monoclinic Ba2CaNbSe6 (C2/m); PBEsol; density of states within about 0.2 eV of the Fermi level: 0.280 states/eV per atom; shear modulus (Hill average): 18.04 GPa; Young's modulus (Hill average): 47.95 GPa; Poisson's ratio (Hill average): 0.329; longitudinal speed of sound in a polycrystal: 3.670 km/s; transverse speed of sound in a polycrystal: 1.853 km/s
2H-WS2, (0001) biaxial strain, ε = -1%; rev-vdW-DF2; energy relative to the unstrained cell: 3.548 meV/atom; mean in-plane stress, positive in tension: -3.041 GPa
LaYRu2Si2 (P4mm); PBEsol+DMFT; computed band gap: 0.00 eV
monoclinic KInS (P21/m), (001) biaxial strain, ε = +2%; LDA; computed smallest direct gap: 1.211 eV
orthorhombic ordered Sn0.25Si0.75 (Cmcm), (100) biaxial strain, ε = -2.25%; PBEsol; volume: 22.5 Å³/atom
tetragonal Hf3TiCN3 (P4/mmm); BEEF-vdW; volume: 11.5 Å³/atom
tetragonal Nb2Al (I4/mmm); LDA; volume: 16.7 Å³/atom
hexagonal LaNiBi (P63/mmc), constrained to the LaNiSb lattice; r²SCAN; net magnetic moment: 0.00 μB/atom
tetragonal IrNiCu4 (P4/mmm); SevenNet-l3i5 (machine-learned potential); lowest optical phonon at the zone centre (negative if imaginary): 62.62 cm⁻¹
Hg4ZnS5 (I-4m2); vdW-DF-cx (remark: doubtful: the gap is so narrow that the bands may be crossed or inverted); computed smallest direct gap: 0.057 eV
AlTaO4 (P2/c); r²SCAN (remark: without LO-TO splitting); highest zone-center phonon frequency: 865 cm-1
orthorhombic Au2Ag2In3Sn5 (Fmm2); HISS; density of states within about 0.4 eV of the Fermi level: 0.312 states/eV per atom; energy of mixing from AuAgIn4 and AuAgSn4 in the P4/mmm structure: -9.787 meV/atom